DFT results

Within r2SCAN+rVV10, the double perovskite Sr₂CdWO₆(101̄) surface in P2₁/c (remark: perhaps lowered by a distortion) is found to have a surface energy per unit area of 1.23 J/m2. Interstitial H in NbSe2Br2 in P-1 was studied in the study of a defect (r2SCAN+rVV10, against HSE06's band edges), where its defect formation energy E_f (EF at midgap, most favorable chemical potentials) equals 1.53 eV. Within r2SCAN+rVV10, Cs₂Sn(NH₂)₆ in P3̄ is found to have a formation enthalpy of -0.40 eV per atom. Within DFT (r2SCAN), Ho2CoAl8 in P4/mmm is found to have a cell volume per atom of 17.5 Å^3/atom. the Hf₄C₃(0001) surface in R3̄m was studied in DFT (r2SCAN) (remark: on (0001), with the saddle 0.67 eV below the gas), where its H₂O dissociation barrier starting from the gas-phase molecule at the r2SCAN level equals 0.00 eV. TiPt₃Cu₂ in Cmmm was studied in DFT (r2SCAN), where its bulk elastic modulus equals 221 GPa. CdC₂N₂H₁₀Cl₄ in P2₁/c was studied in r2SCAN+D4, where its formation enthalpy equals -0.64 eV per atom. Within r2SCAN+rVV10, Cu₂InAlTe₄ in I4̄ is found to have a cell volume per atom of 28.4 Å^3/atom. Within r2SCANh, Zn₈Fe₄SbO₄(PO₄)₇ in P1 is found to have a computed band gap including spin-orbit coupling of 1.90 eV, a density of 4.15 g/cm^3 and a signed distance to the hull of all other phases (positive above) of 67 meV per atom. Within hybrid DFT (HSE06), Ca₇TaSi₄O₁₇F in Pc is found to have a computed minimum direct band gap of 6.36 eV. Within r2SCAN for the defects, against the other code's G0W0 band edges, As₂O₅ in P2₁2₁2₁ is found to have a p-type Fermi-level pinning energy relative to the G₀W₀ valence band maximum of 2.00 eV and an n-type pinning energy below the G0W0 conduction band minimum of -0.83 eV. Within the study of a defect in HSE06 (with r2SCAN+rVV10's lattice and size correction), V on Ga's site in AgGaTeS in Cc is found to have a defect acceptor charge transition level (CTL) relative to EV from the HSE06 hybrid functional of 1.27 eV and a distance of the deepest charge transition level from the closer band edge, calculated with HSE06 of 0.39 eV. TiIrGe in Pnma was studied in DFT (r2SCAN), where its density equals 11.37 g/cm^3, its signed distance to the hull of all other phases (positive above) equals -74 meV per atom, its energy of cohesion equals 6.01 eV per atom and its DOS at the Fermi level equals 0.77 per eV per atom. A dilute Si solute in Sc2Co3Ge5 in Cmc21 was studied in DFT (r2SCAN), where its enthalpy of solution of Si equals -0.37 eV, its silicon solution energy E_sol at saturation equals 0.37 eV and its ΔV_rel(Si) equals -3.1 Å³. Within DFT (r2SCAN), the (10-10) surface of UCo4B in P6/mmm is found to have a surface energy per unit area of 2.25 J/m2. Within r2SCAN+D4, Bi7RhGe8Te20 in P3m1 is found to have a formation enthalpy of -0.14 eV per atom.